Calculated properties

Hf2V2C3N [Pmmm], neutral V vacancy (next to 4 C and 2 N), 32-atom cell, from the pure elements; r2SCAN+SOC; E_f: 3.44 eV